Calculated properties

- 4H-SiC (space group No. 186), carbon-site indium (In_C), 4H, C(h) site, charge state +2, 3 unpaired electrons, free-carrier scattering neglected, directionally averaged: r2SCAN + T-matrix and Boltzmann transport (remark: this method missed its lab check on dopants that give free carriers; the defect's scattering is probably a little low; leaves out scattering by the defect's spin or reorientation; rough, as it's largely extrapolated to long waves) lattice thermal conductivity at 300 K for a defect concentration of 1 × 10²¹ cm⁻³ 42.6 W m-1 K-1